Calculated properties

| compound | symmetry | functional | nearest-neighbour spacing d(C–C) [Å] | shortest Y–C distance [Å] | shortest Y–I distance [Å] | shortest Cs–I distance [Å] |
|---|---|---|---|---|---|---|
| CsY10C4I18 | P-1 | r2SCAN+rVV10 | 1.42 | 2.20 | 2.92 | 3.96 |